First-principles data

We ran r²SCAN+rVV10 on a surface Zn atom (bonded to 4 S; 3.9 Å below the surface's top heavy atom; one of 3 alike) of zinc-blende ZnS(110), with one H2S for each top Zn, a third of them split into SH and H (remark: the surface is metastable, as it has a lower form) and found that its min. Zn-S bond distance is 2.30 Å and its length of the longest zinc–sulfur bond is 2.35 Å.